At the PET-MAD-S 1.6 (machine-learned potential) level, MgHgSe2 (space group R3m) shows a mean atomic volume of 28.0 Å³ per atom.